Calculated properties

Within r2SCAN meta-GGA, La₉In₃N₂ in P3̄m1 is found to have a principal EFG component Vzz at the N site of 0.00 ×10²¹ V/m².
LaNiIrAl₅ in Imm2 was studied in r2SCAN meta-GGA, where its principal EFG component Vzz at the Ir site equals 2.99 ×10²¹ V/m², its electric field gradient asymmetry η at the iridium nucleus equals 0.20, its absolute value of eQV_zz/h at the iridium nucleus equals 59.1 MHz and its highest zero-field quadrupole resonance frequency of the Ir nuclei equals 29.7 MHz.
Within r2SCAN meta-GGA, Sr₂RhIrZn₆ in R3̄m is found to have a principal EFG component Vzz at the Ir site of -1.58 ×10²¹ V/m², an electric field gradient asymmetry η at the iridium nucleus of 0.00, an absolute value of eQV_zz/h at the iridium nucleus of 31.2 MHz and a highest zero-field quadrupole resonance frequency of the Ir nuclei of 15.6 MHz.
Pd₃AuSn in C2/c was studied in r2SCAN meta-GGA, where its principal EFG component Vzz at the Au site equals 7.86 ×10²¹ V/m², its electric field gradient asymmetry η at the gold nucleus equals 0.84, its absolute value of eQV_zz/h at the gold nucleus equals 104 MHz and its highest zero-field quadrupole resonance frequency of the Au nuclei equals 57.8 MHz.
Within r2SCAN meta-GGA, Y₂BiIrO₈ in Cmmm is found to have a principal EFG component Vzz at the Ir site of -5.91 ×10²¹ V/m², an electric field gradient asymmetry η at the iridium nucleus of 0.40, an absolute value of eQV_zz/h at the iridium nucleus of 117 MHz and a highest zero-field quadrupole resonance frequency of the Ir nuclei of 59.8 MHz.
Within r2SCAN meta-GGA, BaIrZn2In in P4/mmm is found to have a principal EFG component Vzz at the Ir site of 5.07 ×10²¹ V/m² and an electric field gradient asymmetry η at the iridium nucleus of 0.00.
Within r2SCAN meta-GGA, LaRhAuSi2 in I-4m2 is found to have a principal EFG component Vzz at the Au site of 1.09 ×10²¹ V/m², an electric field gradient asymmetry η at the gold nucleus of 0.00, an absolute value of eQV_zz/h at the gold nucleus of 14.4 MHz, a highest zero-field quadrupole resonance frequency of the Au nuclei of 7.21 MHz and a principal EFG component Vzz at the Si site of -1.97 ×10²¹ V/m².
Within r2SCAN meta-GGA, La₂PtCu₃ in Pmm2 is found to have a principal EFG component Vzz at the Pt site of 25.1 ×10²¹ V/m² and an electric field gradient asymmetry η at the platinum nucleus of 0.34.
La6PtGa2 in P-62m was studied in r2SCAN meta-GGA, where its principal EFG component Vzz at the Pt site equals 1.45 ×10²¹ V/m² and its electric field gradient asymmetry η at the platinum nucleus equals 0.00.
Zr₂PtAl₂ in P4/mbm was studied in r2SCAN meta-GGA, where its principal EFG component Vzz at the Pt site equals -6.22 ×10²¹ V/m² and its electric field gradient asymmetry η at the platinum nucleus equals 0.00.
Within r2SCAN+rVV10, Pb₂HgCrO₆ in P1̄ is found to have a principal EFG component Vzz at the Hg site of -65.7 ×10²¹ V/m², an electric field gradient asymmetry η at the mercury nucleus of 0.12, an absolute value of eQV_zz/h at the mercury nucleus of 615 MHz and a highest zero-field quadrupole resonance frequency of the Hg nuclei of 308 MHz.
Within r2SCAN meta-GGA, NiRhPtZn in I4̄m2 is found to have a principal EFG component Vzz at the Pt site of 11.2 ×10²¹ V/m² and an electric field gradient asymmetry η at the platinum nucleus of 0.00.